monoclinic RhSb2 (rhodium diantimonide) (P21/c, monoclinic) | PET-OMat-S+D3(BJ) (machine-learned potential) | formation energy -0.47 eV atom⁻¹
orthorhombic SnTe (tin telluride) (Pnma, orthorhombic), two-dimensional crystal, 1L | LDA (remark: doubtful: it includes the strain energy of another functional's geometry) | formation energy -0.11 eV atom⁻¹